crystal  case  method  remark  result
polar α-In2Se3-type monolayer Ga2S3 covered with a monolayer of WS2  2×2 WS2 on the tetrahedral side of a √3×√3 polar layer strained to match, 30° twist, P toward WS2  rev-vdW-DF2  not checked against measurements; this method probably binds layers somewhat too strongly  interlayer E_bind 15.27 meV Å⁻²
bilayer of one H-MoTe2 layer on one polar CuBiP2S6 layer  √3×√3 on 1×1 cells, rotated by 30°, the polar layer strained to fit, the polar layer's dipole towards H-MoTe2, which lies on its side with the Cu  r²SCAN+rVV10  not checked against measurements  interlayer E_bind 19.68 meV Å⁻²; distance from the top atomic plane of the lower layer to the bottom atomic plane of the upper layer 3.380 Å; out-of-plane electrostatic potential difference Δφ, vacuum above minus below 0.339 V; electron transfer from the polar layer to H-MoTe2 -1.51 ×10¹² cm⁻²
parallel bilayer of CdCl2 sliding from AbC AbC to AbC BcA stacking  sites labeled bottom to top, uppercase for anions and lowercase for cations  r²SCAN+rVV10  not checked against measurements  interlayer binding energy (in AbC BcA stacking) 11.78 meV/Å²; Eb for sliding from AbC BcA stacking 15.17 meV per unit cell; sliding barrier per area (out of AbC BcA stacking) 1.205 meV/Å²; sliding barrier relative to AbC AbC stacking 12.16 meV per unit cell; peak interlayer shear stress (out of AbC BcA stacking) 269 MPa